formula  space group  case  method  volume [Å3/atom]
WMoNi5Ir  Amm2  -  r2SCAN  12.2
CaZnO2  I4_1/amd  -  PBEsol  11.7
GaAl2N3  P3m1  -  PBE  11.0
GeSi5N8  R-3m  at 6 GPa  PBEsol  8.5